DFT-PBEsol run on In₂GaP₃ (P2₁), gallium-site zinc, 1 out of 4 finished: substitution energy E_sub = 0.84 eV
DFT-r2SCAN run on Cr3Si-type V₃Ge, germanium-site ruthenium, 1 out of 8 finished: density of states within about 0.4 eV of the Fermi energy = 1.046 states/eV per atom
DFT-PBEsol run on FeTa₂O₆ (C2/m), (0 1 0) facet, d_slab = 5.6 Å finished: specific surface energy = 0.99 J m⁻²
PET-OMat-S (machine-learned potential) run on MnFe₂B (I4̄), (1 1 0) facet, d_slab = 11.8 Å finished: specific surface energy = 2.46 J m⁻²
DFT-HSE06 run on Mg₇PdC₄ (Immm), two dopants in close proximity (remark: doubtful: it includes the strain energy of another functional's geometry) finished: energy of the pair relative to the two isolated defects = -0.343 eV
PBE0 run on In₇NP₃As₃ (Imm2), indium-site gallium (site 7 of 7), 1 out of 14 finished: computed widest gap in the density of states around EF = 0.948 eV, computed energy separation between the highest filled and lowest empty states = 0.948 eV
MACE-MPA-0 (machine-learned potential) run on Zr4ZnIn (C2/m), (110) surface, 10.9 Å film finished: specific surface energy = 1.55 J m⁻²
DFT-HSE06 run on NbIrNiZn (I4̄m2), nickel-site copper, 1 out of 8 (remark: doubtful: the average over energy may be far from the value at the Fermi level itself, and can even change the other way) finished: density of states within about 0.4 eV of the Fermi energy = 0.253 states/eV per atom
DFT-PBEsol run on ordered ZnS₀.₃₇₅Se₀.₅Te₀.₁₂₅ (P3m1), zinc-site indium (site 2 of 8), 1 out of 24 finished: substitution energy E_sub = 1.64 eV
DFT-PBEsol run on Sc₂TiZn₆ (P6/mmm) finished: magnetization M = 0.04 μB per atom
DFT-PBEsol run on In₆AsSb₅ (Amm2), neutral vacant antimony site (next to 6 In and 2 Sb), 24-atom supercell finished: average displacement of first-nearest-neighbor atoms away from the defect site = -0.102 Å, largest host-atom relaxation distance = 0.749 Å
DFT-r2SCAN run on MgAsTe2Br (C2/m) finished: heat of formation = -0.68 eV per atom
DFT-PBEsol run on Li₃AlGa₂O₆ (Cm) finished: computed bandgap energy = 1.17 eV
BEEF-vdW run on CoCu5Al4 (C2/m), (010) surface, 7.9 Å film finished: magnetization M = 0.08 μB per atom
DFT-r2SCAN run on ordered Cd₀.₅Zn₀.₅Se₀.₇₅Te₀.₂₅ (Pm), neutral tellurium antisite on the zinc site (site 2 of 4), 32-atom supercell, referenced to the pure elements finished: ΔEf = 3.28 eV
SevenNet-0 (machine-learned potential) run on SrMgLaIn (P4mm), (1 1 0) facet, d_slab = 8.4 Å finished: specific surface energy = 0.42 J m⁻²
PBEsol+DMFT run on LaVOSe₂ (C2/m), (0 1 0) facet, d_slab = 5.8 Å finished: computed bandgap energy = 0.00 eV
DFT (LDA) run on YTaSe₄ (C2/c) (remark: doubtful: the gap is so narrow that the bands may be crossed or inverted) finished: computed bandgap energy = 0.04 eV
HSE12s run on Fe₆Co₅Ni, (101̄0)-oriented film, parent-cubic {211} orientation, thickness of about 10 Å, with replacement of the outermost iron by platinum finished: density of states within about 0.2 eV of the Fermi energy = 0.234 states/eV per atom, spin polarization near EF = -4.40 %, max. atomic spin moment ms = 3.573 Bohr magnetons
EV93 run on RhZn15 (P312) finished: density of states within about 0.4 eV of the Fermi energy = 0.236 states/eV per atom
DFT-HSE06 run on Mn₃Ge (P6₃/mmc), (101̄1) facet, d_slab = 9.0 Å finished: density of states within about 0.2 eV of the Fermi energy = 0.386 states/eV per atom, spin polarization near EF = -16.61 %, max. atomic spin moment ms = 3.838 Bohr magnetons
DFT-HSE06 run on Ag₂SnSb (P2₁/m), neutral silver antisite on the tin site, 32-atom supercell finished: density of states within about 0.4 eV of the Fermi energy = 0.310 states/eV per atom
DFT-HSE06 run on In2Sn5 (Immm), (100) surface, 5.0 Å film finished: computed bandgap energy = 0.00 eV
MS2 run on PbZnCd₂SSe₃ (Pm) (remark: doubtful: it includes the strain energy of another functional's geometry) finished: mixing energy relative to PbCd₃SSe₃ and PbZn₃SSe₃ in the Pmm2 structure = -5.376 meV atom⁻¹
DFT-HSE06 run on ScHfPd₆ (P6₃/mmc), scandium-site manganese, 1 out of 4 (remark: doubtful: it includes the strain energy of another functional's geometry) finished: substitution energy E_sub = 2.25 eV
LAK run on In₃GeO₆ (Cmc2₁) finished: density of states within about 0.4 eV of the Fermi energy = 0.106 states/eV per atom
DFT-PBEsol run on K₂SrThSe₄ (P2/m), selenium-site chlorine (next to 3 K, 2 Sr and 1 Th), 1 out of 16 (remark: doubtful: the moment doesn't fit the electron count, so bands are partly filled on this k-mesh) finished: total spin magnetic moment of the cell = 0.669 Bohr magnetons, max. atomic spin moment ms = 0.058 Bohr magnetons
DFT-PBEsol run on Pd7SnP2 (Fmmm), (110) surface, 4.0 Å film (remark: doubtful) finished: density of states within about 0.2 eV of the Fermi energy = 0.463 states/eV per atom
DFT-HSE06 run on CdO (P6₃/mmc), (101̄1) facet, d_slab = 8.2 Å finished: E_vac − E_VBM = 6.68 eV
DFT-r2SCAN run on AuCoS2 (R-3m), (10-10) surface, 4.8 Å film (remark: doubtful) finished: max. atomic spin moment ms = 1.994 Bohr magnetons
DFT (LDA) run on IrRhZnSn (F-43m), (110) surface, 6.6 Å film finished: work function Φ = 5.11 eV
DFT-HSE06 run on Zn2Al7 (P-31m), (10-10) surface, 16.9 Å film finished: computed bandgap energy = 0.00 eV